DFT results

LuSi (Cmcm), 0.2 at.% excess Si by PBEsol + dilute-defect thermodynamics (remark: the same calculation in r2SCAN missed its lab check on diffusion in compounds) → effective activation energy for Lu vacancy-mediated diffusion along the a axis at 300 °C (formation + migration) 3.24 eV, Ea = E_f + Em for diffusion along [100] mediated by Lu antisite-vacancy pairs at 300 °C, effective value 12.75 eV, Q_eff (E_f + Em) for diffusion via Lu interstitials, ∥ a, 300 °C 8.59 eV, Q_eff (E_f + Em) for diffusion via Si interstitials, ∥ a, 300 °C 3.33 eV
Al3Lu (Pm-3m), 0.2 atomic percent excess lutetium by RPBE + dilute-defect thermodynamics (remark: the same calculation in r2SCAN missed its lab check on diffusion in compounds; a lower path may exist) → Q_eff (E_f + Em) for diffusion via Lu vacancies at 300 °C 5.76 eV, total effective activation energy Q for diffusion by the Al antisite/vacancy defect pair at 300 °C, sum of formation and migration terms 8.79 eV, total effective activation energy for diffusion by vacancy pairs (divacancies) at 300 °C, formation plus migration 4.83 eV, Ea = E_f + Em for diffusion by the Lu interstitial mechanism at 300 °C, effective value 2.27 eV